Calculated properties

PBEsol + Landauer transport gives sulfur at a Σ7 (321)[-111] symmetrical tilt grain boundary in body-centered cubic molybdenum (interstitial, 1.08 solute atoms per nm²) (remark: the same calculation in r2SCAN missed its lab check on pure metals' clean boundaries; may not be converged) a segregation-induced change in GB specific resistance of 0.033 fΩ m², a RA product of 0.771 fΩ m², a mean electron reflectivity of 48.7 % and a conductance per area from the Landauer formula of 0.6321 ×10¹⁵ S/m².